We ran PET-OMat-S (machine-learned potential) on NbTi3P2 [I4mm, No. 107] and found that its stiffness matrix element C44 is 85.00 GPa, its Poisson's ratio (Hill) is 0.266, its longitudinal wave velocity of the polycrystalline aggregate is 7.128 km/s, its v_t (polycrystal) is 4.026 km/s and its Θ_D (elastic) is 541.1 K.
When Hf2NbGa2 [P4/mbm, No. 127] (lattice fixed to that of Ta2NbGa2) is calculated with PET-OMat-S (machine-learned potential), the stiffness matrix element C44 is 128.7 GPa, the Poisson's ratio (Hill) is 0.297, the longitudinal wave velocity of the polycrystalline aggregate is 5.238 km/s, the v_t (polycrystal) is 2.812 km/s and the Θ_D (elastic) is 364.6 K.
We ran PET-OMat-S (machine-learned potential) on YNi2O6 [P-31m, No. 162] and found that its stiffness matrix element C44 is 74.89 GPa, its Poisson's ratio (Hill) is 0.329, its longitudinal wave velocity of the polycrystalline aggregate is 6.763 km/s, its v_t (polycrystal) is 3.413 km/s and its Θ_D (elastic) is 511.1 K.
We ran Stillinger-Weber (force field) on Hg3Zn4Te7 [R3m, No. 160] (R3m configuration, 43% heteroatomic pairs) and found that its stiffness matrix element C44 is 14.24 GPa, its Poisson's ratio (Hill) is 0.339, its longitudinal wave velocity of the polycrystalline aggregate is 3.248 km/s, its v_t (polycrystal) is 1.604 km/s and its Θ_D (elastic) is 171.6 K.
We ran Stillinger-Weber (force field) on Hg7Se5Te2 [R3m] and found that its stiffness matrix element C44 is 15.51 GPa, its Poisson's ratio (Hill) is 0.344, its longitudinal wave velocity of the polycrystalline aggregate is 2.919 km/s, its v_t (polycrystal) is 1.424 km/s and its Θ_D (elastic) is 153.9 K.
When Li3PdGa3Sn2 [P-62m, No. 189] is calculated with PET-MAD-S 1.6 (machine-learned potential), the stiffness matrix element C44 is 40.05 GPa, the Poisson's ratio (Hill) is 0.276, the longitudinal wave velocity of the polycrystalline aggregate is 3.818 km/s, the v_t (polycrystal) is 2.125 km/s and the Θ_D (elastic) is 269.5 K.
We ran PET-MAD-S 1.6 (machine-learned potential) on RaPbCl6 [R-3, No. 148] and found that its stiffness matrix element C44 is 10.66 GPa, its Poisson's ratio (Hill) is 0.291, its longitudinal wave velocity of the polycrystalline aggregate is 2.622 km/s, its v_t (polycrystal) is 1.424 km/s and its Θ_D (elastic) is 154.2 K.
We ran PET-OMat-S (machine-learned potential) on Pb4MgSe3Te2 [R-3m] and found that its stiffness matrix element C44 is 31.76 GPa, its Poisson's ratio (Hill) is 0.297, its longitudinal wave velocity of the polycrystalline aggregate is 3.113 km/s, its v_t (polycrystal) is 1.673 km/s and its Θ_D (elastic) is 178.6 K.